- Na3AgTe [#176]: rev-vdW-DF2 (remark: doubtful) density of states within about 0.2 eV of the Fermi energy 0.211 states/eV per atom
- ScHfCu2 [#139]: r2SCAN density of states within about 0.2 eV of the Fermi energy 0.897 states/eV per atom, mean Fermi velocity ⟨vF⟩ 3.254 10⁵ m/s, direction-averaged Drude plasma frequency 4.537 eV, Drude ħω_p (ab-plane component) 4.531 eV, ωp ∥ c 4.549 eV, direction-averaged ρλ 10.33 10⁻¹⁶ Ω m²
- Ti4AlC2As [P-6m2]: LDA density of states within about 0.2 eV of the Fermi energy 0.577 states/eV per atom
- ScAl2Si2 [P-3m1]: LDA density of states within about 0.2 eV of the Fermi energy 0.369 states/eV per atom
- Ta2SiGe [#65]: r2SCAN+rVV10 density of states within about 0.2 eV of the Fermi energy 0.390 states/eV per atom, mean Fermi velocity ⟨vF⟩ 7.812 10⁵ m/s
- VMn3In2C2 [#156]: r2SCAN density of states within about 0.2 eV of the Fermi energy 0.332 states/eV per atom, spin polarization around the Fermi energy -50.33 %, max. atomic spin moment ms 2.909 μB
- ZrHfS3Te [#156], (0001) in-plane biaxial strain of +1%: r2SCAN+rVV10 density of states within about 0.2 eV of the Fermi energy 0.195 states/eV per atom, E_strain 2.083 meV atom⁻¹, half-trace of the in-plane stress tensor (compression negative) 1.377 GPa
- NiAgCu3 [#44], (001) in-plane biaxial strain of +3%: r2SCAN density of states within about 0.2 eV of the Fermi energy 0.407 states/eV per atom
- Mg2LaAg2 [#139]: LDA density of states within about 0.2 eV of the Fermi energy 0.705 states/eV per atom
- TiNi5 [#65]: PBEsol density of states within about 0.2 eV of the Fermi energy 1.050 states/eV per atom, Voigt–Reuss–Hill shear modulus 94.70 GPa, Hill Young's modulus EH 248.5 GPa, ν_VRH 0.312, vL (polycrystal) 6.341 km/s, polycrystalline transverse sound velocity 3.316 km/s
- Zr2SSe2Te [#156]: r2SCAN+D3(BJ) density of states within about 0.2 eV of the Fermi energy 0.191 states/eV per atom
- MoPt2Au2 [#164], -1% [1-100] uniaxial strain: optB86b-vdW density of states within about 0.2 eV of the Fermi energy 0.869 states/eV per atom
- YTiPO [P4/nmm], on the lattice of YRuPO: r2SCAN density of states within about 0.2 eV of the Fermi energy 0.396 states/eV per atom
- InAl3N3P [#38]: AM05 density of states within about 0.2 eV of the Fermi energy 0.116 states/eV per atom
- Heusler TiFe2Sn [#225], +1.8% shear deformation between [001] and [110]: PBEsol density of states within about 0.2 eV of the Fermi energy 0.261 states/eV per atom, mean Fermi velocity ⟨vF⟩ 1.534 10⁵ m/s, E_strain 1.592 meV atom⁻¹, shear stress σs 2.135 GPa
- BaRh2GaAs [#107]: MS-PBEl density of states within about 0.2 eV of the Fermi energy 0.258 states/eV per atom
- ZrInGa2 [#119], lattice fixed to that of ZrInAl2: rev-vdW-DF2 density of states within about 0.2 eV of the Fermi energy 0.315 states/eV per atom, mean Fermi velocity ⟨vF⟩ 6.879 10⁵ m/s
- MgFePt2 [#123], under biaxial strain of +1% in the (001) plane, other dimensions fixed: revTPSS density of states within about 0.2 eV of the Fermi energy 0.506 states/eV per atom, mean Fermi velocity ⟨vF⟩ 5.135 10⁵ m/s, spin polarization around the Fermi energy -50.18 %, max. atomic spin moment ms 3.104 μB, E_strain 3.257 meV atom⁻¹, half-trace of the in-plane stress tensor (compression negative) 3.370 GPa
- Hf2ZnN [R-3m], -1.2% biaxial strain in the (0001) plane: r2SCAN+D3(BJ)-ATM density of states within about 0.2 eV of the Fermi energy 0.357 states/eV per atom, E_strain 4.313 meV atom⁻¹, half-trace of the in-plane stress tensor (compression negative) -3.784 GPa
- L12 ZrRh3, (111) in-plane biaxial strain of +2.4%: PBEsol density of states within about 0.2 eV of the Fermi energy 0.937 states/eV per atom, mean Fermi velocity ⟨vF⟩ 4.154 10⁵ m/s, E_strain 25.01 meV atom⁻¹, half-trace of the in-plane stress tensor (compression negative) 10.54 GPa
- AuZn5 [#189], at a pressure of 10 GPa: WC density of states within about 0.2 eV of the Fermi energy 0.142 states/eV per atom
- D022 VPd3 [I4/mmm], +2% biaxial strain in the (001) plane: HSE06 (remark: doubtful: the cells may be in different spin or electronic states, so their differences needn't come from the stated change) density of states within about 0.2 eV of the Fermi energy 0.371 states/eV per atom, spin polarization around the Fermi energy -17.11 %, max. atomic spin moment ms 2.317 μB, E_strain -79.33 meV atom⁻¹, half-trace of the in-plane stress tensor (compression negative) 0.615 GPa
- Ti6CuSn2 [#189]: r2SCAN+SOC density of states within about 0.2 eV of the Fermi energy 0.985 states/eV per atom
- half-Heusler CoNbSb [#216], lattice fixed to that of CoZnSb: PBEsol density of states within about 0.2 eV of the Fermi energy 1.429 states/eV per atom, mean Fermi velocity ⟨vF⟩ 2.235 10⁵ m/s, max. atomic spin moment ms 0.000 μB, direction-averaged Drude plasma frequency 4.020 eV, direction-averaged ρλ 9.121 10⁻¹⁶ Ω m²
- BaAgAl [P4/nmm]: HSE06 density of states within about 0.2 eV of the Fermi energy 0.758 states/eV per atom
- NiPdIn4 [#123]: r2SCAN density of states within about 0.2 eV of the Fermi energy 0.413 states/eV per atom
- Ti3Al5 [#65]: MS2 density of states within about 0.2 eV of the Fermi energy 0.647 states/eV per atom
- PtIr2Cu3 [P-6m2], +2.25% biaxial strain in the (0001) plane, other dimensions held: HSE06 density of states within about 0.2 eV of the Fermi energy 0.640 states/eV per atom, E_strain 24.97 meV atom⁻¹, half-trace of the in-plane stress tensor (compression negative) 12.22 GPa
- PtPd2 [#63], -4.5% [001] uniaxial strain: PBEsol density of states within about 0.2 eV of the Fermi energy 1.810 states/eV per atom, E_strain 8.398 meV atom⁻¹, σ (uniaxial, tension positive) -3.666 GPa
- BaMg2AgAl [#107]: SOGGA density of states within about 0.2 eV of the Fermi energy 0.762 states/eV per atom
- NiBi2 [#12], at a pressure of 1.5 GPa: SG4 density of states within about 0.2 eV of the Fermi energy 0.438 states/eV per atom
- Y2Mn2CoNiGe4 [#21]: HSE06 (remark: doubtful: the cell isn't fully relaxed) density of states within about 0.2 eV of the Fermi energy 0.242 states/eV per atom, spin polarization around the Fermi energy -23.52 %, max. atomic spin moment ms 4.088 μB